First-principles data

Crystal; Symmetry; Case; Method; Remark; Result
amorphous In-Zn-O with In:Zn = 2:1; -; "O atom (bonded to 3 In and 1 Zn; 2.90 Å from the defect) at an O vacancy holding one H (charge -1; as H on metal; the missing O was bonded to 3 In and 1 Zn; nearest metals In at 1.9 Å, In at 2.1 Å, In at 2.6 Å, Zn at 2.7 Å and In at 2.9 Å)"; DFT (r2SCAN); "such values missed their lab check; a learned potential made the glass; it may ionize in a larger cell; metals trap two of the electrons, and in HSE06 such forms are almost never as stable as charge +1; the sign means little, as η is near 1"; "oxygen-17 quadrupolar coupling C_Q 2.01 MHz; asymmetry parameter η of the electric field gradient tensor 0.94"
free-standing (11-20) film of hexagonal La2O3, space group P-3m1, 8 cation layers thick; -; planes indexed using lattice constants 3.9, 3.9, 6.1 Å, after adsorption of 2 HF on each face of the 41 Å² cell; one-shot HSE06 on r2SCAN+rVV10 orbitals and geometries; "not checked against measurements; sensitive to the arrangement of H; the k-mesh can miss a band edge"; electron affinity from the bulk CBM, averaged over both surfaces 0.48 eV
α-cristobalite SiO2(101) with 4.9 single silanols per nm²; -; reaction O-H* + Cu(hfac)2 → O-Cu(hfac)* + Hhfac (first ligand exchange), 1.63 nm² cell; rev-vdW-DF2//r2SCAN+rVV10; "r2SCAN+rVV10 missed its lab check on barriers; crowded by its periodic images; the saddle may be that of another motion"; "transition-state energy relative to the adsorbed state 0.91 eV; apparent barrier referenced to separated reactants -0.11 eV; backward barrier from an intermediate 0.17 eV"
ordered inverse spinel O4SnZn2; P4_122; Y_Sn defect; r2SCAN with HSE06 band edges; this method missed its lab check; "highest stable charge q 1 e; lowest charge state that is stable -1 e"
Al_Mo-V_S defect pair in a free-standing 2H-MoS2 monolayer; -; -; rev-vdW-DF2; such values missed their lab check; "(1+/0) level relative to the valence band maximum 0.00 eV; (1+/0) level's depth below the conduction band minimum 1.72 eV; defect level ε(+1/0) with respect to the vacuum level -6.16 eV; (0/1−) level relative to the valence band maximum 0.92 eV; (0/1−) level's depth below the conduction band minimum 0.81 eV; defect level ε(0/-1) with respect to the vacuum level -5.24 eV"
CTa; Fm-3m; vacancy-mediated migration of rhodium, occupying the Ta lattice site, associated with a missing Ta atom; DFT (r2SCAN); -; "Bader charge on Rh at the saddle point 0.22 e; μ(Rh) at the transition state 0 Bohr magnetons; V_rel (saddle point) 5.6 Å³; shortest Rh-C interatomic distance at the saddle point 2.00 Å"
Nb; Im-3m; chromium on a niobium site at a coherent twin boundary (CTB) on (112), translated along the interface relative to the ideal geometry; DFT (r2SCAN); -; "Bader charge of Cr at the site nearest the fault plane -0.17 e; distance between chromium and its closest atom, for Cr on the site nearest the fault plane 2.793 Å; Bader charge of Cr far from the fault -0.20 e; shortest interatomic distance to Cr at a site far from the fault 2.839 Å; V_rel (far from the fault) -4.0 Å³"
amorphous In-Ga-Zn oxide (In:Ga:Zn = 1:3:6); -; "O atom (bonded to 1 In, 2 Ga and 1 Zn; 3.05 Å from the defect) at interstitial H (charge +1; as a hydroxyl; nearest metals Zn at 2.3 Å, Zn at 2.4 Å, Zn at 2.5 Å, Zn at 2.6 Å and In at 2.8 Å)"; LAK on r2SCAN geometries; "such values missed their lab check; a learned potential made the glass; includes a lasting rearrangement of the glass"; oxygen-17 quadrupolar coupling C_Q -2.45 MHz
NH3 adlayer on the Ir(100) surface; -; slab area 1.19 × 10⁻¹⁴ cm² per cell; harmonic free energies on r2SCAN+rVV10//rev-vdW-DF2; rough, and ignores reactions; "coverage in equilibrium with 10 Pa of NH3 at 200 °C 3.4 per nm²; coverage in equilibrium with 10 Pa of NH3 at 300 °C 0.8 per nm²; coverage in equilibrium with 10 Pa of NH3 at 400 °C 0.0 per nm²"
(111)-oriented bixbyite In2O3 with a bare surface; -; "F atom (bonded to C; one of 6 alike) of intact adsorbed hexafluoroacetylacetone (enol), at a coverage of 0.56/nm²"; PBEsol ΔSCF on r2SCAN+rVV10 geometries; its lab check passed, but had no case like this; F 1s binding energy (referenced to the vacuum level of the adsorbate-free surface, calibrated to one measured line) 692.82 eV
non-crystalline In–Ga–Zn oxide with [In]:[Ga]:[Zn] = 3:2:1; -; "O atom (bonded to 2 In and 1 Ga; to 3 In and 1 Ga without the defect; 3.79 Å from the defect) at interstitial H (charge -1; as a hydroxyl; nearest metals In at 2.5 Å, In at 2.6 Å, Ga at 2.6 Å, In at 2.6 Å and In at 2.8 Å)"; DFT (r2SCAN); "such values missed their lab check; a learned potential made the glass; it may ionize in a larger cell; metals trap two of the electrons, and in HSE06 such forms are almost never as stable as charge +1"; "oxygen-17 quadrupolar coupling C_Q 5.58 MHz; asymmetry parameter η of the electric field gradient tensor 0.50"
amorphous La2Si2O7; -; reaction La-O + H2S → La-SH + H-O of one molecule with one La-O bond, lowest found in a search over such bonds; PBE0-D3(BJ) on r2SCAN+rVV10 geometries; "barely checked against measurements; a learned potential made the glass; probably about 0.2 eV too low, to judge by coupled cluster on molecules; the search is unsure in glasses with a metal; the molecule may have easier ways to react; the attacked bond doesn't fully break"; transition-state energy relative to the gas-phase molecule and pristine glass -0.53 eV
inward hopping of O at the Si termination of tetragonal MoSi2(112); -; 9.7 at./nm² of adsorbed O (8 per simulation cell), surface-to-subsurface migration of the weakest-bound atom between its most stable sites, final depth up to 2.15 Å, others as surface spectators; BEEF-vdW + harmonic transition-state theory on rescaled rev-vdW-DF2 geometries and vibrations; "not checked against measurements; the layer reconstructs the surface, and other reconstructions may be lower; metastable, as a structure with another adatom moved lies lower"; "log₁₀ k (T = 200 °C, k in s⁻¹) -1.8; log₁₀ k (T = 300 °C, k in s⁻¹) 0.8; log₁₀ k (T = 400 °C, k in s⁻¹) 2.6"
polar orthorhombic (Pca21) HfO2 with Al on 3.12% of the cation sites and H on 1.56% of the anion sites; -; stress-free, one quasi-random Hf31AlO63H cell; DFT (r2SCAN); -; "⟨ε^S⟩, static relative permittivity 21.7; εa at fixed strain (static, long axis) 19.0; constant-strain static dielectric constant, b-axis component 23.7; ε33^S (static, polar axis c) 22.4"
3C-CSi; -; Sc_Si defect, 3C polytype, charge 0, spin 1/2, about C3v symmetry, nucleus: C with 4 Si at 1.88 to 1.89 Å, 2.82 Å from the atom with the most spin, mean of 3 alike; DD-PBE0 on HSE06 geometries; -; "carbon-13 contact hyperfine coupling 10.1 MHz; ¹³C anisotropic hyperfine parameter b (A∥ = a + 2b) 6.78 MHz; Voronoi spin population of the atom 0.060 electrons"
fluorite CaF2; -; Ar_i defect, in the most stable geometry along its diffusion pathway; DFT (PBEsol); not checked against measurements; elastic dipole P at charge 0, with Pij = P δij (positive for expansion of the host) 11.4 eV